| compound | space group | functional | volume [Å3/atom] |
|---|---|---|---|
| InAlBSb3 | #8 | PET-OMAD-S (machine-learned potential) | 26.3 |